Computed values

FrMnF3 (Pm-3m)
functional: r2SCAN+rVV10
max. atomic spin moment ms: 4.455 Bohr magnetons

M'-type YTaO4, Ru-for-Ta substitution, 1 of 4 replaced
functional: r2SCAN+D3(BJ)-ATM
remark: doubtful: differences from other cells or methods may come from unequal k-meshes, smearings or other settings
max. atomic spin moment ms: 1.640 Bohr magnetons

Na4NpO5 (No. 87)
functional: TASK
max. atomic spin moment ms: 1.414 Bohr magnetons

FeWO4Cl (No. 129)
functional: r2SCAN+rVV10
remark: not the ground state
max. atomic spin moment ms: 3.978 Bohr magnetons

YNiF5 (C2/c)
functional: BEEF-vdW
remark: not the ground state
max. atomic spin moment ms: 1.724 Bohr magnetons

Ti2Mn3Te4 (No. 8)
functional: HSE06 hybrid DFT
remark: doubtful
max. atomic spin moment ms: 4.044 Bohr magnetons

LuVO3 perovskite
functional: r2SCAN meta-GGA
max. atomic spin moment ms: 1.617 Bohr magnetons
measured: ordered moment = 1.18 μB (distorted perovskite, for V, 4.2 K, neutron diffraction)

Li3IrO4 (No. 2)
functional: DFT-LDA
max. atomic spin moment ms: 0.912 Bohr magnetons

CuSiO3 (Pmma)
functional: LDA+U
remark: not the ground state
max. atomic spin moment ms: 0.734 Bohr magnetons

BaSi2 (Pnma), Mo substituting for Si (site 1 of 3), 1 in 16
functional: HSE06 hybrid DFT
max. atomic spin moment ms: 1.498 Bohr magnetons

Ag2Cu3F8 (No. 12), (110) slab, film thickness 10.2 Å
functional: r2SCAN meta-GGA
max. atomic spin moment ms: 0.770 Bohr magnetons

Al8PAs5Sb2 (No. 8), neutral Al vacancy (site 3 of 8), 32-atom simulation cell
functional: AM05
max. atomic spin moment ms: 0.155 Bohr magnetons

K2NiO2 (No. 139), (110) slab, film thickness 11.1 Å
functional: DFT (PBEsol)
max. atomic spin moment ms: 1.219 Bohr magnetons

FeBi2F8 (No. 12)
functional: r2SCAN+rVV10
max. atomic spin moment ms: 3.522 Bohr magnetons

scheelite-type EuMoO4, (001) slab, film thickness 11.5 Å
functional: HSE06 hybrid DFT
max. atomic spin moment ms: 6.779 Bohr magnetons

KMnF3 (No. 11), (100) slab, film thickness 8.8 Å
functional: LDA+U
remark: not the ground state
max. atomic spin moment ms: 4.657 Bohr magnetons